DFT results

Task: estimate the ωB97X-D3(BJ) result for the protolytic elimination of CH<sub>4</sub> from Ta(CH<sub>3</sub>)<sub>2</sub>(OH)Cl<sub>2</sub> + H<sub>2</sub>O to form Ta(CH<sub>3</sub>)(OH)<sub>2</sub>Cl<sub>2</sub> in the gas phase.
Answer: Ta-O bond length in the first product (bond formed by the reaction) 1.89 angstrom, MBO(Ta–O) for the new bond in the first product 1.21, Hirshfeld atomic charge of tantalum in product 1 0.73 e, interatomic distance R(H-C) of the newly created bond in the second product 1.10 angstrom and Mayer bond index for the H-C bond formed in the second product 1.00

Q: What does ωB97X-D3(BJ) give for the protolytic elimination of HBr from Ta(OH)<sub>2</sub>Br<sub>3</sub> + H<sub>2</sub>O to form Ta(OH)<sub>3</sub>Br<sub>2</sub> in the gas phase?
A: The Ta-O bond length in the first product (bond formed by the reaction) is 1.90 angstrom, the MBO(Ta–O) for the new bond in the first product is 1.20, the Hirshfeld atomic charge of tantalum in product 1 is 0.73 e, the interatomic distance R(H-Br) of the newly created bond in the second product is 1.42 angstrom and the Mayer bond index for the H-Br bond formed in the second product is 0.99.